Calculated properties

| Compound | Case | Method | Remark | Result |
|---|---|---|---|---|
| germanium-doped Hf0.5Zr0.5O2 in the polar Pca2_1 phase, Ge on 6.25% of cation sites | biaxially strained (-1%) (001) film, one Hf15Zr15Ge2O64 special quasi-random supercell, monodomain state, direction 1 the long axis and direction 3 the polar axis, with P measured from fluorite | DFT-LDA | not checked against measurements | elastic stiffness constant C11 403 GPa; elastic stiffness constant C22 401 GPa; elastic stiffness constant C33 408 GPa; elastic stiffness constant C23 146 GPa; elastic stiffness constant C13 130 GPa; elastic stiffness constant C12 172 GPa |
| magnesium- and silicon-codoped wurtzite AlN, with 8.33% and 8.33% of cation sites occupied, respectively | (0001) thin film under -1% biaxial strain, one quasirandom Al40Mg4Si4N48 supercell, monodomain state | DFT-LDA | not checked against measurements | elastic stiffness constant C11 398 GPa; elastic stiffness constant C12 154 GPa; elastic stiffness constant C13 113 GPa; elastic stiffness constant C33 379 GPa; elastic stiffness constant C44 106 GPa |
| ZrO2 (polar orthorhombic Pca2₁) doped with Sr on 3.12% of the cation sublattice and charge-balanced by vacancies on 1.56% of O sites | biaxially strained (0%) (001) film, one Zr31SrO63 special quasi-random supercell, monodomain state, direction 1 the long axis and direction 3 the polar axis, with P measured from fluorite | r2SCAN meta-GGA | not checked against measurements | elastic stiffness constant C11 338 GPa; elastic stiffness constant C22 363 GPa; elastic stiffness constant C33 363 GPa; elastic stiffness constant C23 120 GPa; elastic stiffness constant C13 102 GPa; elastic stiffness constant C12 130 GPa |
| ZrO2 (polar orthorhombic Pca2₁) doped with Ca on 3.12% of the cation sublattice and charge-balanced by vacancies on 1.56% of O sites | biaxially strained (-3%) (001) film, one Zr31CaO63 special quasi-random supercell, monodomain state, direction 1 the long axis and direction 3 the polar axis, with P measured from fluorite | r2SCAN+rVV10 | not checked against measurements | elastic stiffness constant C11 444 GPa; elastic stiffness constant C22 367 GPa; elastic stiffness constant C33 411 GPa; elastic stiffness constant C23 155 GPa; elastic stiffness constant C13 147 GPa; elastic stiffness constant C12 217 GPa |
| wurtzite GaN with Mg on 16.7% of the cation sites and Zr on 16.7% of the cation sites | (0001) film at 0% biaxial strain, one quasi-random Ga32Mg8Zr8N48 cell, single domain | DFT-LDA | not checked against measurements | elastic stiffness constant C11 282 GPa; elastic stiffness constant C12 135 GPa; elastic stiffness constant C13 115 GPa; elastic stiffness constant C33 241 GPa; elastic stiffness constant C44 75 GPa |
| Pca2₁ ZrO2 with La on 6.25% and Ta on 6.25% of the cation sites | biaxially strained (-2%) (001) film, one Zr28La2Ta2O64 special quasi-random supercell, monodomain state, direction 1 the long axis and direction 3 the polar axis, with P measured from fluorite | r2SCAN meta-GGA | not checked against measurements | elastic stiffness constant C11 402 GPa; elastic stiffness constant C22 388 GPa; elastic stiffness constant C33 391 GPa; elastic stiffness constant C23 149 GPa; elastic stiffness constant C13 132 GPa; elastic stiffness constant C12 180 GPa |
| zinc- and titanium-codoped wurtzite AlN, with 8.33% and 8.33% of cation sites occupied, respectively | (0001) thin film under +2% biaxial strain, one quasirandom Al40Zn4Ti4N48 supercell, monodomain state | r2SCAN meta-GGA | not checked against measurements | elastic stiffness constant C11 340 GPa; elastic stiffness constant C12 116 GPa; elastic stiffness constant C13 110 GPa; elastic stiffness constant C33 275 GPa; elastic stiffness constant C44 117 GPa |
| yttrium-doped wurtzite AlN, 25% of cation sites, column-ordered along the c direction | fully relaxed Al36Y12N48 supercell, single-domain | r2SCAN+rVV10 | not checked against measurements | elastic stiffness constant C11 278 GPa; elastic stiffness constant C12 137 GPa; elastic stiffness constant C13 106 GPa; elastic stiffness constant C33 285 GPa; elastic stiffness constant C44 89 GPa |
| HfO2 (polar orthorhombic Pca2₁) doped with Bi on 6.25% of the cation sublattice and charge-balanced by vacancies on 1.56% of O sites | no applied stress, random alloy modelled by one Hf30Bi2O63 SQS, single-domain, axis convention: 1 the longest axis, 3 parallel to P on the fluorite-referenced branch | DFT-LDA | not checked against measurements | elastic stiffness constant C11 391 GPa; elastic stiffness constant C22 381 GPa; elastic stiffness constant C33 376 GPa; elastic stiffness constant C23 132 GPa; elastic stiffness constant C13 126 GPa; elastic stiffness constant C12 157 GPa |
| boron- and yttrium-codoped wurtzite AlN, with 4.17% and 4.17% of cation sites occupied, respectively | fully relaxed, single Al44B2Y2N48 SQS, single domain | HSE06 hybrid DFT | not checked against measurements | elastic stiffness constant C11 382 GPa; elastic stiffness constant C12 142 GPa; elastic stiffness constant C13 117 GPa; elastic stiffness constant C33 363 GPa; elastic stiffness constant C44 115 GPa |
| wurtzite GaN with Li on 12.5% of the cation sites and Hf on 25% of the cation sites | stress-free, one quasi-random Ga30Hf12Li6N48 cell, single domain | DFT-LDA | not checked against measurements | elastic stiffness constant C11 258 GPa; elastic stiffness constant C12 126 GPa; elastic stiffness constant C13 111 GPa; elastic stiffness constant C33 169 GPa; elastic stiffness constant C44 75 GPa |
| ZrO2 (polar orthorhombic Pca2₁) doped with Yb on 12.5% of the cation sublattice and charge-balanced by vacancies on 3.12% of O sites | no applied stress, random alloy modelled by one Zr28Yb4O62 SQS, single-domain, axis convention: 1 the longest axis, 3 parallel to P on the fluorite-referenced branch | HSE06 hybrid DFT | not checked against measurements; the polar phase is strongly distorted | elastic stiffness constant C11 325 GPa; elastic stiffness constant C22 394 GPa; elastic stiffness constant C33 385 GPa; elastic stiffness constant C23 132 GPa; elastic stiffness constant C13 96 GPa; elastic stiffness constant C12 130 GPa |